Simulation summary

## wurtzite cadmium selenide [P6$_3$mc, no. 186], Be substitutional on Cd (Be$_{Cd}$)
DD-RSH-CAM results
distance from the Be atom to its nearest neighbour, Se (charge +2): 2.19 Å
displacement of the Be atom from the lattice site (charge +2): 0.33 Å